| compound | space group | method | E_f [eV per atom] |
|---|---|---|---|
| Ag2Zn2AlGaTe6 | P1 | HSE06 | -0.49 |
| Bi2CdSr2 | Cmc2_1 | PBEsol | -0.74 |